Computed values

Calculations on Y2Zn3Al (space group Cm) with HISS yield a volume of 20.4 Å³ per atom.
Calculations on orthorhombic Ti5Ga (space group Cmmm, #65) (+3% uniaxial strain along [001]) with HSE06 yield a volume of 16.7 Å³ per atom.